First-principles data

CsCl-type KH (Pm-3m), -1.2% biaxial strain in the (001) plane / hybrid DFT (HSE06) / calculated band gap 3.18 eV
GaAl4N5 (I4/m), +0.5% uniaxial strain along [001] / AM05 / calculated band gap 3.33 eV
TiV3 (Cmcm) / LAK / calculated band gap 0.00 eV
triclinic RbGaGeBrCl5 (P1) / hybrid DFT (HSE06) / calculated band gap 3.81 eV
rhombohedral CsNa2InCl6 (R3) / r²SCAN+rVV10+SOC / calculated band gap 4.07 eV
orthorhombic Hg2Tl4ClF3 (C222) / GW (G₀W₀@r²SCAN) / calculated band gap 2.93 eV
Be4CdTe5 (I-4m2), -0.8% uniaxial strain along [001] / M11-L / calculated band gap 2.49 eV
tetragonal SbTe3 (P4/mmm) / hybrid DFT (HSE06) / calculated band gap 0.00 eV